DFT results

formula & case & functional & Sn–S nearest-neighbour bond length for charge +4 [Å] & displacement of Sn from the lattice site in charge state +4 [Å] & Sn–S nearest-neighbour bond length for charge +3 [Å] & displacement of Sn from the lattice site in charge state +3 [Å] & Sn–Zn nearest-neighbour bond length for charge +1 [Å] & displacement of Sn from the lattice site in charge state +1 [Å] \\
\hline
cubic zinc sulfide & Sn_S & HSE06 hybrid DFT & 2.59 & 1.60 & 2.68 & 1.19 & 2.68 & 0.01 \\